DFT results

Calculations on a (010) slab of orthorhombic ordered Ga0.5Al0.5As0.5Sb0.5 (space group Pmm2) (14.6 Å film) with WC yield an electron affinity of 4.12 eV.